DFT results

monoclinic InAtBr$_{2}$ (C2/m, no. 12); r²SCAN+rVV10; average atomic basin volume of indium from Bader analysis 16.6 Å3; average atomic basin volume of astatine from Bader analysis 48.9 Å3; average atomic basin volume of bromine from Bader analysis 37.0 Å3